{"formula": "AlI₃* + CuCl* → AlClI₃* + Cu* step on the (001) facet of the η2 phase of CuAl with Al/Cu termination, Miller indices referred to axes b < c < a", "xc": "harmonic transition-state theory on r²SCAN+rVV10//rev-vdW-DF2", "remark": "the same calculation in rev-vdW-DF2 missed its lab check on barriers; the barrier may be too low, as DFT didn't follow the whole path", "log10 k_fwd (s⁻¹ per site, unit coverages) at 200 °C": 8.0, "log10 k_fwd (s⁻¹ per site, unit coverages) at 300 °C": 8.9, "log10 k_fwd (s⁻¹ per site, unit coverages) at 400 °C": 9.6, "log10 of the reverse rate coefficient in s⁻¹ per surface site at 300 °C, for unit coverages of the reacting species": 13.1}
{"formula": "reaction Ru(C6H6)(chd)* → Ru(chd)* + C6H6* on Ru(10-15) precovered with 11.8 H per nm²", "case": "1.69 nm² cell, chd: 1,3-cyclohexadiene", "xc": "harmonic transition-state theory on RPBE//rev-vdW-DF2", "remark": "an adsorbate's ring lies on the surface, and has nearly left its metal; may be too fast, as any rise to the separated fragments isn't counted; the reactant is unbound in this method, so this means little", "log10 k_fwd (s⁻¹) at 200 °C": 9.6, "log10 k_fwd (s⁻¹) at 300 °C": 10.3, "log10 k_fwd (s⁻¹) at 400 °C": 10.8}
{"formula": "surface decomposition of AlH₂I* to AlHI* + H* on the Al termination of NiAl(100)", "xc": "harmonic transition-state theory on RPBE//rev-vdW-DF2", "log10 k_fwd (s⁻¹) at 200 °C": 10.2, "log10 k_fwd (s⁻¹) at 300 °C": 10.8, "log10 k_fwd (s⁻¹) at 400 °C": 11.2, "log10 of the reverse rate coefficient in s⁻¹ per surface site at 300 °C, for unit coverages of the reacting species": 6.9, "log₁₀ of the surface reaction probability per collision from the gas phase at 300 °C": 0.0}
{"formula": "decomposition of adsorbed SiI₂OCH(CH₃)₂ to adsorbed CH₃CH(CH₃)O and adsorbed SiI₂ on Si/Ti-terminated Ti₅Si₃(0001)", "xc": "harmonic transition-state theory on rev-vdW-DF2", "remark": "this method missed its lab check on barriers; the program warned about an electronic state; the saddle has no imaginary mode on a rigid slab", "log10 k_fwd (s⁻¹) at 200 °C": 2.8, "log10 k_fwd (s⁻¹) at 300 °C": 4.6, "log10 k_fwd (s⁻¹) at 400 °C": 5.9, "log10 of the reverse rate coefficient in s⁻¹ per surface site at 300 °C, for unit coverages of the reacting species": -6.1}
{"formula": "reaction AlH3(N(CH3)3)* → AlH2(N(CH3)3)* + H* on Al-terminated γ-TiAl(110) precovered with 17.5 Al per nm²", "case": "A = 1.37 nm²", "xc": "harmonic transition-state theory on optB88-vdW//rev-vdW-DF2", "remark": "the same calculation in rev-vdW-DF2 missed its lab check on clean surfaces' barriers; may be too fast, as any rise to the separated fragments isn't counted", "log10 k_fwd (s⁻¹) at 200 °C": 9.8, "log10 k_fwd (s⁻¹) at 300 °C": 10.5, "log10 k_fwd (s⁻¹) at 400 °C": 11.0, "log₁₀ of the surface reaction probability per collision from the gas phase at 300 °C": 0.0}
{"formula": "the reaction SiHCH3* → CH3* + SiH* on Ni/Si-terminated NiSi(010) (axes b < a < c)", "xc": "harmonic transition-state theory on optB88-vdW//rev-vdW-DF2", "remark": "the same calculation in rev-vdW-DF2 missed its lab check on barriers", "log10 k_fwd (s⁻¹) at 200 °C": 3.2, "log10 k_fwd (s⁻¹) at 300 °C": 4.8, "log10 k_fwd (s⁻¹) at 400 °C": 5.9, "log10 of the reverse rate coefficient in s⁻¹ per surface site at 300 °C, for unit coverages of the reacting species": 4.3}
{"formula": "cyclo[C(CH₂CH₃)(SiH₃)CHCHCHCH]_ads → cyclo[C(CH₂CH₃)(SiH₂)CHCHCHCH]_ads + H_ads at the Co/Si-terminated CoSi₂(110) surface", "xc": "harmonic transition-state theory on r²SCAN+rVV10//rev-vdW-DF2", "remark": "the same calculation in rev-vdW-DF2 missed its lab check on barriers; the barrier may be too low, as DFT didn't follow the whole path; it probably has a faster way to split", "log10 k_fwd (s⁻¹) at 200 °C": -0.4, "log10 k_fwd (s⁻¹) at 300 °C": 1.8, "log10 k_fwd (s⁻¹) at 400 °C": 3.3, "log10 of the reverse rate coefficient in s⁻¹ per surface site at 300 °C, for unit coverages of the reacting species": -3.2, "log₁₀ of the surface reaction probability per collision from the gas phase at 300 °C": -0.3}
{"formula": "the reaction (CH3)2NNH2* → CH3N(CH2)NH2* + H* on Mo(110) precovered with 5.3 Br per nm²", "case": "1.12 nm² cell", "xc": "harmonic transition-state theory on RPBE//rev-vdW-DF2", "remark": "may be too fast, as any rise to the separated fragments isn't counted; the reactant is unbound in this method, so this means little", "log10 k_fwd (s⁻¹) at 200 °C": 7.1, "log10 k_fwd (s⁻¹) at 300 °C": 8.1, "log10 k_fwd (s⁻¹) at 400 °C": 8.8}
{"formula": "formation of CH₂CHCH* and H* from CH₂CHCH₂* on the Al/Rh-terminated RhAl(110) slab with AlCl preadsorbed at a surface density of 5.9 nm⁻²", "case": "A = 1.01 nm²", "xc": "harmonic transition-state theory on rev-vdW-DF2", "remark": "this method missed its lab check on clean surfaces' barriers; an adsorbed state may be short-lived; a lower path, on which other bonds change too, may exist; only an estimate, as no saddle converged", "log10 k_fwd (s⁻¹) at 200 °C": -1.4, "log10 k_fwd (s⁻¹) at 300 °C": 1.3, "log10 k_fwd (s⁻¹) at 400 °C": 3.1, "log10 of the reverse rate coefficient in s⁻¹ per surface site at 300 °C, for unit coverages of the reacting species": 9.7}
{"formula": "elementary step CHNH₂* + * → NH₂* + CH* on Si-terminated Mo₅Si₃(110)", "xc": "harmonic transition-state theory on r²SCAN+rVV10//rev-vdW-DF2", "remark": "the same calculation in rev-vdW-DF2 missed its lab check on barriers", "log10 k_fwd (s⁻¹) at 200 °C": 5.7, "log10 k_fwd (s⁻¹) at 300 °C": 7.1, "log10 k_fwd (s⁻¹) at 400 °C": 8.2, "log10 of the reverse rate coefficient in s⁻¹ per surface site at 300 °C, for unit coverages of the reacting species": -3.5}
{"formula": "Ta(NH₂)I₅* → TaI₅* + NH₂* on the N-terminated ε-TaN(101̄1) surface", "xc": "harmonic transition-state theory on RPBE//rev-vdW-DF2", "remark": "the path may rise further; only an estimate, as no saddle converged; a reactant or product has no intact minimum", "log10 k_fwd (s⁻¹) at 200 °C": 10.2, "log10 k_fwd (s⁻¹) at 300 °C": 10.6, "log10 k_fwd (s⁻¹) at 400 °C": 10.8}
{"formula": "the reaction Ir(EtCp)(CO)2* + O* → Ir(cyclo[C(CHCH3)CHCHCHCH])(CO)2* + OH* on Ir(111) precovered with 7.4 O per nm²", "case": "1.61 nm² cell", "xc": "harmonic transition-state theory on RPBE//rev-vdW-DF2", "remark": "may be too fast, as any rise to the separated fragments isn't counted", "log10 k_fwd (s⁻¹ per site, unit coverages) at 200 °C": -1.7, "log10 k_fwd (s⁻¹ per site, unit coverages) at 300 °C": 0.8, "log10 k_fwd (s⁻¹ per site, unit coverages) at 400 °C": 2.6}